formula; system; method; remark; built-in voltage V_bi (top minus bottom electron barrier, D = 0) [V]
ferroelectric Pca2_1 Hf0.5Zr0.5O2(111) film sandwiched between Ru(0001) electrodes under short-circuit conditions; 6 cation planes thick, ordered alloy, hcp Ru strained to fit the film, abrupt single-domain model, polarization counted from cubic fluorite, with La in place of all the outermost cations and 1/2 O removed for each outermost cation at its top interface; PBEsol on r2SCAN+rVV10 geometries; "not checked against measurements; such voltages were far off in lab checks, mostly with the wrong sign"; 0.47
ferroelectric Pca2_1 Hf0.5Zr0.5O2(001) film sandwiched between Mo(110) electrodes under short-circuit conditions; 8 cation planes thick, ordered alloy, bcc Mo strained to fit the film, abrupt single-domain model, polarization counted from cubic fluorite, with Ta in place of all the outermost cations and 1/2 O added for each outermost cation at its top interface; r2SCAN+rVV10; "not checked against measurements; such voltages were far off in lab checks, mostly with the wrong sign"; 0.10
wurtzite Al0.67Sc0.33N(0001) film sandwiched between two Al(111) electrodes under short-circuit boundary conditions; 8 cation planes thick, ordered alloy with zigzag chains of the rarer cation, fcc Al strained to fit the film, abrupt single-domain model, with 1/3 H added for each outermost cation at its top interface; TASK on r2SCAN+rVV10 geometries; "not checked against measurements; an electrode reconstructed; such voltages were far off in lab checks, mostly with the wrong sign"; -0.07
ferroelectric Pca2_1 Hf0.5Zr0.5O2(001) film sandwiched between W(110) electrodes under short-circuit conditions; t = 8 cation layers, cation-ordered, W (bcc) strained to lattice-match the film, abrupt monodomain model, P = 0 for cubic fluorite, 1/2 excess F per outermost cation site at the upper interface; r2SCAN+rVV10; "not checked against measurements; such voltages were far off in lab checks, mostly with the wrong sign"; -0.08
shorted PbTiO3-based FeCAP (P4mm phase, (001) orientation) with Pt(001) electrodes; 17 cation planes thick, ending in TiO2, fcc Pt strained to fit the film, abrupt single-domain model, with Hf in place of all the outermost cations at its top interface; RPBE on r2SCAN+rVV10 geometries; "not checked against measurements; such voltages were far off in lab checks, mostly with the wrong sign"; 0.31
shorted FeCAP made of (001)-oriented Pca21 Hf0.5Zr0.5O2 and (111)-oriented, titanium-terminated TiN electrodes; 8 cation planes thick, ordered alloy, rock-salt TiN strained to fit the film, abrupt single-domain model, polarization counted from cubic fluorite, with 1/6 O added for each outermost cation at its top interface; LDA on r2SCAN+rVV10 geometries; "not checked against measurements; sensitive to spin; such voltages were far off in lab checks, mostly with the wrong sign"; 0.11